Calculated properties

Ta4NbVC2N4 (P3m1) by rSCAN => density of states within about 0.4 eV of the Fermi level 0.411 states/eV per atom